bare GaSb(110) surface, recoil ejection of Sb from the surface, outermost surface Sb, 3-fold coordinated to Ga, one run after a 7.927 eV kick straight out along the normal, lateral cell area 1.58 nm², 0 K / r2SCAN molecular dynamics / magnetic moment within the Sb's atomic spheres (at 15.53 fs) 0.00 μB / magnetic moment within the Sb's atomic spheres (at 32.18 fs) 0.00 μB / magnetic moment within the Sb's atomic spheres (at 47.83 fs) 0.00 μB / magnetic moment within the Sb's atomic spheres (at 69.57 fs) 0.46 μB / magnetic moment within the Sb's atomic spheres (at 95.33 fs) 0.68 μB / magnetic moment within the Sb's atomic spheres (at 125.38 fs) 0.88 μB